{"formula": "RbKN2F", "sg": "C2/m", "xc": "PET-MAD-S 1.6 (machine-learned potential)", "G_VRH [GPa]": 11.48, "Hill-averaged Young's modulus [GPa]": 29.70, "highest zone-center phonon frequency of the computed cell [cm-1]": 1944, "K₂N₂F–Rb₂N₂F mixing energy (C2/m endmembers as reference) [meV atom⁻¹]": 4.572, "isotropic Poisson ratio (VRH)": 0.293, "longitudinal sound speed in the polycrystalline material [km s⁻¹]": 3.700}